Computed values

When the (01-12) surface of NaTeO3 [R3] is calculated with r2SCAN (remark: may be polar), the surface energy is 0.4 J/m2. We ran r2SCAN+rVV10 on the (11-23) surface plane of LiVO$_3$ (lithium metavanadate) [R3c] and found that its surface energy is 0.9 J/m2. We ran r2SCAN+rVV10 on a SmTl$_2$Cl$_5$(001) slab [Pnma] and found that its surface energy is 0.3 J/m2. When the (001) surface of Cs12Li5AuTa6O24 [Cm] is calculated with r2SCAN, the surface energy is 0.3 J/m2. When the (11-28) surface plane of TmBO$_3$ (thulium borate) [P-62c] is calculated with r2SCAN, the surface energy is 1.1 J/m2. When the (20-1) surface of Ta5Nb4Ni28 [C2/m] (no spin) is calculated with r2SCAN, the surface energy is 2.9 J/m2. We ran r2SCAN+rVV10 on an AuKH$_3$(021) slab [Cmmm] and found that its surface energy is 0.3 J/m2. We ran r2SCAN on a CdAgPd$_2$(110) slab [I4/mmm] and found that its surface energy is 1.4 J/m2. We ran r2SCAN+rVV10 on the (321) surface of NF3 [I-43m] and found that its surface energy is 0.1 J/m2. When a Hg$_2$GeSe$_4$(110) slab [Fddd] is calculated with r2SCAN+rVV10 (remark: perhaps lowered by a distortion), the surface energy is 0.2 J/m2. We ran r2SCAN on a Sc$_6$N$_5$(10-1) slab [C2/m] and found that its surface energy is 1.4 J/m2. We ran r2SCAN on the (101) surface of Pa2Si2O9 [Pmmn] and found that its surface energy is 0.7 J/m2. We ran r2SCAN+rVV10 on the (010) surface of CdBe2Te3 [Cmc21] and found that its surface energy is 0.5 J/m2. We ran r2SCAN on an A15 Mo$_3$Ge(211) slab and found that its surface energy is 2.5 J/m2. We ran PBEsol on an antifluorite diberyllium boride(111) slab and found that its surface energy is 2.1 J/m2. We ran r2SCAN on a V$_4$CaO$_{11}$(011) slab [Cmcm] and found that its surface energy is 0.5 J/m2.